Q: What does PW6B95-D3(BJ)//ωB97X-D3(BJ) give for the protonolysis reaction SiH2ClNH2(g) + NH3(g) → SiH2(NH2)2(g) + HCl(g)?
A: The reaction enthalpy at 298 K is 45.9 kJ/mol.